We ran DFT-PBE on TaNb2P3 (space group P-6m2) and found that its D_calc is 7.949 g/cm³, its nearest-neighbor distance averaged over all atoms is 2.545 Å, its lattice parameter along the a axis is 3.327 Å, its cell parameter along the c axis is 10.02 Å and its average P-site bond length (6 nearest neighbors) is 2.545 Å. When CdHgZn₂S₄ (space group P3m1) is calculated with DFT-PBEsol, the hole effective mass m_h* harmonically averaged over directions is 0.306 m₀.